{"compound": "La3PdZn(100)", "space_group": "C2/m", "system": "d_slab = 8.2 Å", "method": "SevenNet-l3i5 (machine-learned potential)", "surface energy [J/m2]": 0.40}
{"compound": "Y4SnC2Bi", "space_group": "P-6m2", "system": "(11-20) surface, 7.2 Å film", "method": "HSE06", "remark": "doubtful: it includes the strain energy of another functional's geometry", "surface energy [J/m2]": 1.06}